optB88-vdW predicts that Cd incorporated on the Sb sublattice (Cd$_{Sb}$) in Hf$_{2}$Sb in I4/mmm, tetragonal (1 in every 16 substituted) has an electronic density of states near the Fermi level (within about 0.4 eV) of 0.710 states/eV per atom.